monoclinic hafnium(IV) oxide, (Mg_{Hf}–Cuᵢ) defect complex, charge +2, spin 1/2, about C1 symmetry, nucleus: Hf with 7 O at 2.06 to 2.18 Å, 2.17 Å from the atom with the most spin; HSE06 (remark: hardly checked against measurements for such a metal; the isotropic part lacks core polarization); ¹⁷⁷Hf isotropic hyperfine parameter a_iso: -17.4 MHz; axial part (A∥ − A_iso)/2 of the ¹⁷⁷Hf hyperfine tensor: -0.74 MHz